Relaxed structures from a DFT study of Hf on Si's site at the 30° Shockley partial in Si (Fd-3m)

They can include metastable forms and reference structures, such as a clean host or a free molecule. Learned potentials proposed many of the starting structures, and made any amorphous part.

The defect in the perfect supercell (HfSi575, charge +1), relaxed in r2SCAN:
576
Lattice="20.0042 -18.8602 0 20.0042 18.8602 0 0 0 15.3993" pbc="T T T"
Si 20.004 -16.505 -0.001
Si 22.225 -15.718 0
Si 22.221 -13.361 0
Si 17.774 -12.583 0
Si 24.442 -12.574 0.001
Si 11.115 -10.224 -0.001
Si 17.774 -10.222 -0.001
Si 24.436 -10.218 0
Si 13.334 -9.436 -0.001
Si 19.994 -9.434 0
Si 26.655 -9.424 0.008
Si 13.334 -7.075 -0.001
Si 19.989 -7.075 -0.001
Si 26.592 -7.07 0.036
Si 8.897 -6.287 -0.001
Si 15.553 -6.287 -0.001
Si 22.208 -6.288 0.001
Si 8.896 -3.927 -0.001
Si 15.555 -3.927 -0.001
Si 22.217 -3.929 0
Si 28.887 -3.921 0.008
Si 4.455 -3.141 0.001
Si 11.115 -3.139 0
Si 17.776 -3.141 0
Si 24.439 -3.145 0.001
Si 4.453 -0.781 0
Si 11.116 -0.779 -0.001
Si 17.779 -0.782 -0.001
Si 24.446 -0.787 -0.001
Si 37.792 -0.787 -0.001
Si 0.004 -0.001 0
Si 6.674 0.007 0
Si 13.336 0.009 -0.001
Si 20.001 0.001 0
Si 26.67 -0.007 -0.002
Si 6.673 2.367 0
Si 13.337 2.37 -0.001
Si 20.005 2.36 -0.001
Si 22.228 3.143 0
Si 8.896 3.159 0
Si 8.895 5.522 -0.001
Si 22.231 5.501 -0.001
Si 17.787 6.291 0
Si 24.454 6.284 0
Si 31.118 6.276 -0.001
Si 17.794 8.648 0.002
Si 24.457 8.642 -0.001
Si 20.017 9.433 0.001
Si 26.679 9.426 0
Si 13.356 9.478 0.03
Si 20.027 11.79 0.003
Si 26.682 11.786 -0.001
Si 15.685 12.594 0.046
Si 22.246 12.575 0
Si 22.238 14.934 0
Si 17.794 15.719 0.002
Si 28.785 -6.267 0.074
Si 13.5 11.856 0.251
Si 18.89 -15.723 1.925
Si 18.887 -13.364 1.925
Si 25.559 -13.356 1.924
Si 14.444 -12.584 1.923
Si 21.108 -12.577 1.926
Si 14.444 -10.224 1.923
Si 21.105 -10.219 1.925
Si 27.776 -10.21 1.927
Si 10.005 -9.435 1.924
Si 16.664 -9.434 1.924
Si 23.325 -9.431 1.928
Si 29.998 -9.42 1.933
Si 10.007 -7.076 1.923
Si 16.661 -7.074 1.924
Si 23.295 -7.074 1.939
Si 29.993 -7.069 1.933
Si 12.225 -6.287 1.923
Si 18.881 -6.287 1.925
Si 5.565 -3.928 1.925
Si 12.225 -3.927 1.924
Si 18.885 -3.928 1.924
Si 25.547 -3.926 1.928
Si 32.222 -3.919 1.926
Si 34.455 -3.155 1.926
Si 7.786 -3.141 1.925
Si 14.445 -3.139 1.924
Si 21.107 -3.143 1.925
Si 27.772 -3.14 1.929
Si 1.118 -0.784 1.925
Si 7.784 -0.781 1.924
Si 14.446 -0.779 1.923
Si 21.112 -0.785 1.924
Si 27.779 -0.786 1.926
Si 34.452 -0.797 1.922
Si 3.34 0.002 1.925
Si 10.005 0.007 1.924
Si 16.668 0.007 1.923
Si 23.334 -0.001 1.924
Si 30.014 -0.036 1.906
Si 36.674 -0.009 1.924
Si 30.01 2.329 1.915
Si 36.672 2.35 1.924
Si 3.336 2.36 1.924
Si 10.004 2.367 1.924
Si 16.67 2.366 1.922
Si 23.339 2.357 1.924
Si 5.558 3.147 1.925
Si 18.894 3.146 1.924
Si 25.562 3.139 1.923
Si 32.229 3.125 1.92
Si 12.224 3.159 1.922
Si 12.225 5.522 1.921
Si 18.898 5.504 1.924
Si 25.565 5.497 1.923
Si 32.228 5.486 1.922
Si 7.777 6.293 1.926
Si 14.454 6.292 1.929
Si 21.121 6.287 1.925
Si 27.788 6.278 1.923
Si 14.463 8.649 1.939
Si 21.126 8.645 1.925
Si 27.789 8.637 1.923
Si 16.689 9.435 1.93
Si 23.348 9.429 1.925
Si 23.354 11.788 1.925
Si 18.953 12.577 1.948
Si 25.574 12.572 1.925
Si 18.908 14.933 1.928
Si 21.128 15.719 1.927
Si 25.503 -6.283 1.952
Si 32.21 -6.266 2.023
Si 16.748 11.79 1.963
Si 20.004 -16.504 3.849
Si 22.226 -15.717 3.85
Si 15.556 -13.366 3.849
Si 22.224 -13.359 3.849
Si 17.776 -12.578 3.85
Si 11.114 -10.224 3.848
Si 17.774 -10.219 3.85
Si 13.334 -9.435 3.849
Si 13.332 -7.075 3.848
Si 8.9 -6.288 3.848
Si 15.55 -6.286 3.848
Si 8.896 -3.928 3.849
Si 15.553 -3.926 3.849
Si 28.889 -3.924 3.85
Si 11.116 -3.14 3.849
Si 17.774 -3.14 3.849
Si 4.452 -0.783 3.85
Si 11.115 -0.78 3.849
Si 17.778 -0.781 3.848
Si 31.114 -0.786 3.85
Si 37.789 -0.788 3.849
Si 0.003 -0.002 3.85
Si 13.335 0.008 3.848
Si 20.001 0.002 3.849
Si 33.34 -0.009 3.848
Si 33.34 2.349 3.848
Si 6.67 2.362 3.85
Si 13.336 2.369 3.847
Si 20.005 2.359 3.849
Si 26.672 2.356 3.849
Si 22.228 3.142 3.849
Si 28.899 3.127 3.842
Si 35.561 3.136 3.849
Si 8.89 5.507 3.85
Si 22.233 5.5 3.848
Si 28.898 5.488 3.845
Si 24.455 6.283 3.849
Si 31.119 6.276 3.847
Si 24.459 8.641 3.849
Si 26.681 9.424 3.85
Si 26.687 11.784 3.847
Si 24.446 -12.572 3.85
Si 24.442 -10.214 3.85
Si 19.994 -9.432 3.851
Si 26.663 -9.426 3.852
Si 19.98 -7.073 3.855
Si 26.654 -7.069 3.852
Si 22.196 -6.285 3.86
Si 28.879 -6.282 3.855
Si 22.215 -3.927 3.851
Si 35.57 -3.929 3.851
Si 4.456 -3.142 3.851
Si 24.438 -3.14 3.852
Si 31.113 -3.139 3.852
Si 24.444 -0.783 3.85
Si 6.673 0.003 3.85
Si 26.668 0 3.85
Si 8.892 3.149 3.85
Si 15.561 3.146 3.85
Si 15.566 5.503 3.852
Si 11.113 6.294 3.851
Si 17.789 6.286 3.852
Si 17.794 8.643 3.853
Si 11.113 8.65 3.853
Si 13.336 9.435 3.858
Si 20.018 9.429 3.853
Si 13.343 11.79 3.891
Si 20.046 11.786 3.866
Si 15.572 12.575 3.853
Si 22.26 12.574 3.858
Si 22.24 14.933 3.851
Si 17.79 15.714 3.851
Si 18.892 -15.72 5.775
Si 18.889 -13.362 5.774
Si 25.559 -13.357 5.774
Si 14.444 -12.58 5.775
Si 21.111 -12.575 5.775
Si 14.443 -10.221 5.774
Si 21.107 -10.217 5.774
Si 27.778 -10.211 5.774
Si 10.006 -9.437 5.775
Si 16.663 -9.433 5.775
Si 23.329 -9.429 5.775
Si 30.001 -9.424 5.775
Si 10.006 -7.077 5.774
Si 16.654 -7.073 5.774
Si 23.322 -7.071 5.774
Si 29.999 -7.067 5.774
Si 12.225 -6.288 5.775
Si 18.869 -6.285 5.775
Si 25.544 -6.284 5.775
Si 32.223 -6.28 5.775
Si 5.568 -3.929 5.774
Si 12.225 -3.927 5.774
Si 18.883 -3.925 5.774
Si 25.552 -3.926 5.774
Si 32.229 -3.925 5.774
Si 7.787 -3.141 5.775
Si 14.444 -3.139 5.775
Si 21.104 -3.14 5.775
Si 27.776 -3.142 5.775
Si 34.455 -3.147 5.775
Si 1.117 -0.785 5.774
Si 7.784 -0.782 5.774
Si 14.445 -0.778 5.774
Si 21.11 -0.782 5.774
Si 27.779 -0.785 5.774
Si 34.453 -0.789 5.774
Si 3.338 0.001 5.775
Si 10.005 0.005 5.775
Si 16.668 0.003 5.775
Si 23.333 0.002 5.775
Si 30.002 -0.001 5.774
Si 36.676 -0.005 5.775
Si 3.335 2.359 5.774
Si 10.004 2.363 5.775
Si 16.672 2.361 5.775
Si 23.338 2.359 5.774
Si 30.005 2.354 5.774
Si 36.674 2.353 5.774
Si 5.557 3.145 5.775
Si 12.225 3.15 5.775
Si 18.895 3.142 5.775
Si 25.562 3.142 5.775
Si 32.228 3.134 5.774
Si 12.227 5.508 5.775
Si 18.901 5.499 5.775
Si 25.565 5.498 5.774
Si 32.228 5.493 5.774
Si 7.777 6.291 5.775
Si 14.451 6.286 5.775
Si 21.124 6.283 5.775
Si 27.79 6.273 5.775
Si 14.457 8.642 5.774
Si 21.129 8.64 5.774
Si 27.791 8.634 5.774
Si 16.679 9.431 5.775
Si 23.351 9.427 5.775
Si 16.686 11.789 5.774
Si 23.372 11.786 5.774
Si 18.912 12.574 5.775
Si 25.586 12.572 5.775
Si 18.904 14.931 5.774
Si 21.126 15.717 5.775
Si 20.004 -16.504 7.699
Si 22.227 -15.717 7.7
Si 15.556 -13.366 7.699
Si 22.224 -13.359 7.699
Si 17.776 -12.578 7.699
Si 24.446 -12.572 7.7
Si 11.114 -10.224 7.7
Si 17.774 -10.219 7.699
Si 24.442 -10.214 7.699
Si 13.334 -9.435 7.7
Si 19.994 -9.432 7.699
Si 26.663 -9.426 7.698
Si 13.332 -7.075 7.7
Si 19.981 -7.073 7.694
Si 26.654 -7.068 7.696
Si 8.9 -6.288 7.701
Si 15.55 -6.286 7.701
Si 22.196 -6.285 7.689
Si 28.879 -6.282 7.694
Si 8.896 -3.928 7.7
Si 15.554 -3.926 7.7
Si 22.215 -3.927 7.697
Si 28.889 -3.924 7.698
Si 35.57 -3.929 7.697
Si 4.456 -3.142 7.699
Si 11.116 -3.14 7.7
Si 17.774 -3.14 7.701
Si 24.438 -3.14 7.697
Si 31.113 -3.139 7.697
Si 4.452 -0.783 7.699
Si 11.115 -0.78 7.7
Si 17.778 -0.781 7.701
Si 24.444 -0.783 7.698
Si 31.114 -0.786 7.698
Si 37.789 -0.788 7.699
Si 0.003 -0.002 7.7
Si 6.673 0.003 7.7
Si 13.335 0.008 7.702
Si 20.001 0.001 7.701
Si 26.668 0 7.699
Si 33.34 -0.009 7.701
Si 33.34 2.349 7.7
Si 6.67 2.362 7.699
Si 13.336 2.369 7.702
Si 20.005 2.359 7.701
Si 26.672 2.356 7.699
Si 8.892 3.149 7.7
Si 15.56 3.147 7.701
Si 22.228 3.142 7.701
Si 28.899 3.127 7.707
Si 35.561 3.136 7.7
Si 8.89 5.507 7.699
Si 15.566 5.504 7.698
Si 22.233 5.5 7.701
Si 28.898 5.488 7.703
Si 11.112 6.294 7.699
Si 17.789 6.286 7.698
Si 24.455 6.283 7.701
Si 31.119 6.276 7.702
Si 17.794 8.643 7.696
Si 24.459 8.641 7.7
Si 11.113 8.651 7.697
Si 13.336 9.435 7.692
Si 20.018 9.429 7.698
Si 26.681 9.424 7.7
Si 13.343 11.79 7.658
Si 20.046 11.786 7.683
Si 26.687 11.784 7.701
Si 15.572 12.575 7.696
Si 22.259 12.574 7.691
Si 22.24 14.933 7.698
Si 17.79 15.714 7.699
Si 32.209 -6.266 9.527
Si 18.89 -15.723 9.625
Si 18.887 -13.364 9.624
Si 25.559 -13.355 9.624
Si 14.444 -12.584 9.626
Si 21.108 -12.577 9.624
Si 14.444 -10.223 9.625
Si 21.105 -10.219 9.623
Si 27.776 -10.21 9.622
Si 10.005 -9.435 9.626
Si 16.664 -9.434 9.625
Si 23.325 -9.431 9.622
Si 29.998 -9.42 9.618
Si 10.007 -7.075 9.626
Si 16.661 -7.074 9.624
Si 23.295 -7.074 9.61
Si 29.992 -7.069 9.615
Si 12.225 -6.287 9.626
Si 18.881 -6.287 9.624
Si 25.503 -6.283 9.597
Si 5.566 -3.928 9.624
Si 12.225 -3.927 9.625
Si 18.885 -3.928 9.624
Si 25.547 -3.926 9.62
Si 32.222 -3.919 9.621
Si 34.455 -3.155 9.624
Si 7.786 -3.141 9.625
Si 14.445 -3.139 9.626
Si 21.107 -3.143 9.624
Si 27.771 -3.14 9.62
Si 1.118 -0.783 9.624
Si 7.784 -0.781 9.624
Si 14.446 -0.779 9.626
Si 21.112 -0.785 9.624
Si 27.779 -0.786 9.622
Si 34.452 -0.797 9.626
Si 3.34 0.002 9.624
Si 10.005 0.007 9.626
Si 16.668 0.007 9.627
Si 23.334 -0.001 9.625
Si 30.014 -0.036 9.643
Si 36.674 -0.008 9.625
Si 30.01 2.329 9.633
Si 36.672 2.35 9.624
Si 3.336 2.36 9.624
Si 10.004 2.368 9.625
Si 16.67 2.367 9.628
Si 23.339 2.357 9.625
Si 5.558 3.147 9.625
Si 18.894 3.146 9.626
Si 25.562 3.139 9.626
Si 32.229 3.125 9.629
Si 12.224 3.159 9.629
Si 12.225 5.522 9.629
Si 18.898 5.504 9.625
Si 25.565 5.497 9.626
Si 32.228 5.486 9.626
Si 7.777 6.293 9.624
Si 14.453 6.293 9.623
Si 21.121 6.287 9.625
Si 27.788 6.278 9.627
Si 21.126 8.644 9.624
Si 27.789 8.637 9.625
Si 14.463 8.651 9.61
Si 16.689 9.435 9.621
Si 23.348 9.429 9.625
Si 16.749 11.79 9.585
Si 23.354 11.788 9.623
Si 18.953 12.577 9.602
Si 25.574 12.573 9.624
Si 18.909 14.934 9.621
Si 21.128 15.72 9.623
Si 13.502 11.856 11.295
Si 20.004 -16.504 11.549
Si 22.226 -15.718 11.55
Si 15.554 -13.374 11.55
Si 22.221 -13.361 11.549
Si 17.774 -12.583 11.55
Si 24.442 -12.574 11.549
Si 11.114 -10.224 11.549
Si 17.774 -10.222 11.549
Si 24.436 -10.218 11.549
Si 13.334 -9.436 11.55
Si 19.994 -9.434 11.549
Si 26.655 -9.424 11.542
Si 13.334 -7.075 11.55
Si 19.989 -7.075 11.549
Si 26.592 -7.069 11.512
Si 22.208 -6.288 11.548
Si 28.785 -6.267 11.475
Si 8.896 -3.927 11.549
Si 15.555 -3.927 11.549
Si 22.217 -3.929 11.548
Si 28.887 -3.92 11.54
Si 4.455 -3.14 11.549
Si 17.776 -3.141 11.55
Si 24.439 -3.145 11.549
Si 4.453 -0.781 11.549
Si 11.116 -0.779 11.55
Si 17.779 -0.782 11.55
Si 24.446 -0.787 11.549
Si 37.792 -0.787 11.549
Si 0.005 -0.001 11.55
Si 6.675 0.007 11.55
Si 6.673 2.368 11.549
Si 20.005 2.359 11.55
Si 26.673 2.351 11.55
Si 22.231 5.501 11.55
Si 17.794 8.648 11.548
Si 24.457 8.643 11.549
Si 20.017 9.433 11.549
Si 26.679 9.426 11.55
Si 13.357 9.479 11.522
Si 20.027 11.79 11.546
Si 26.682 11.786 11.549
Si 15.686 12.594 11.504
Si 22.247 12.575 11.549
Si 22.238 14.934 11.549
Si 17.795 15.719 11.547
Si 8.897 -6.287 11.55
Si 15.553 -6.287 11.55
Si 35.578 -3.92 11.552
Si 31.147 -3.242 11.609
Si 11.116 -3.139 11.55
Si 31.125 -0.861 11.565
Si 13.336 0.009 11.55
Si 20.002 0.001 11.55
Si 26.67 -0.007 11.551
Si 33.335 -0.036 11.558
Si 33.337 2.329 11.553
Si 13.337 2.37 11.55
Si 22.228 3.143 11.55
Si 28.898 3.126 11.553
Si 35.557 3.125 11.551
Si 8.896 3.159 11.55
Si 15.558 3.157 11.553
Si 8.895 5.523 11.55
Si 15.561 5.52 11.553
Si 28.898 5.487 11.55
Si 11.118 6.322 11.557
Si 17.788 6.291 11.55
Si 24.454 6.284 11.55
Si 31.118 6.276 11.55
Si 11.115 8.697 11.552
Si 18.882 -15.733 13.474
Si 18.884 -13.371 13.474
Si 25.555 -13.355 13.474
Si 14.444 -12.584 13.474
Si 21.106 -12.581 13.475
Si 14.444 -10.224 13.474
Si 21.104 -10.221 13.474
Si 27.762 -10.205 13.474
Si 10.005 -9.435 13.474
Si 16.664 -9.435 13.474
Si 23.326 -9.432 13.475
Si 29.97 -9.376 13.476
Si 10.006 -7.075 13.474
Si 16.662 -7.075 13.474
Si 23.318 -7.074 13.474
Hf 32.226 -7.095 13.473
Si 29.697 -6.996 13.474
Si 12.225 -6.287 13.474
Si 18.881 -6.288 13.474
Si 25.536 -6.286 13.475
Si 32.229 -4.289 13.472
Si 5.565 -3.927 13.474
Si 12.225 -3.927 13.474
Si 18.886 -3.928 13.474
Si 25.549 -3.929 13.474
Si 27.774 -3.154 13.475
Si 34.387 -3.245 13.474
Si 7.786 -3.139 13.475
Si 14.445 -3.139 13.474
Si 21.108 -3.144 13.474
Si 34.435 -0.863 13.473
Si 1.118 -0.784 13.474
Si 7.785 -0.779 13.474
Si 14.447 -0.779 13.474
Si 21.112 -0.785 13.474
Si 27.782 -0.796 13.474
Si 3.34 0.001 13.475
Si 10.005 0.009 13.475
Si 16.668 0.006 13.475
Si 23.335 -0.002 13.475
Si 30.013 -0.034 13.474
Si 36.656 -0.038 13.474
Si 30.01 2.33 13.473
Si 36.663 2.328 13.474
Si 3.336 2.36 13.474
Si 10.005 2.37 13.474
Si 16.671 2.365 13.474
Si 23.338 2.356 13.474
Si 5.557 3.147 13.475
Si 18.894 3.146 13.475
Si 25.561 3.139 13.474
Si 32.228 3.125 13.474
Si 12.226 3.159 13.475
Si 12.227 5.522 13.474
Si 18.898 5.504 13.474
Si 25.564 5.497 13.474
Si 32.228 5.486 13.474
Si 7.772 6.296 13.475
Si 14.443 6.319 13.475
Si 21.121 6.287 13.475
Si 27.787 6.278 13.474
Si 21.125 8.646 13.474
Si 27.789 8.638 13.474
Si 14.451 8.693 13.475
Si 16.687 9.439 13.475
Si 23.348 9.43 13.475
Si 16.701 11.79 13.474
Si 23.354 11.789 13.474
Si 18.92 12.577 13.475
Si 25.574 12.574 13.475
Si 18.904 14.935 13.474
Si 21.126 15.718 13.475
Si 31.147 -3.242 15.339
Si 15.554 -13.374 15.397
Si 35.578 -3.92 15.396
Si 31.125 -0.862 15.381
Si 33.335 -0.036 15.39
Si 33.337 2.329 15.394
Si 26.673 2.351 15.397
Si 28.898 3.126 15.396
Si 35.557 3.125 15.397
Si 15.558 3.157 15.396
Si 15.56 5.519 15.396
Si 28.898 5.487 15.397
Si 11.118 6.321 15.393
Si 11.115 8.695 15.397
